Simulation summary

Task: estimate the PET-OMat-S (machine-learned potential) result for rhombohedral Mg2Cu3S4Te (space group R3m) (-3% [0001] uniaxial strain).
Answer: lowest zone-center optical phonon frequency (negative if imaginary) 15.86 cm^-1

Q: What does GGA-PBEsol give for tetragonal Ti2Hg (space group I4/mmm)?
A: The lowest zone-center optical phonon frequency (negative if imaginary) is 101.0 cm^-1.